First-principles data

Within DFT-r2SCAN, Pd diffusion in bulk Cu (remark: this method missed its lab check) is found to have an excess energy of Pd on a substitutional site over the most favorable Pd configuration there of 0.00 eV and a substitutional palladium–copper vacancy pair energy relative to the most stable palladium state there of 1.12 eV.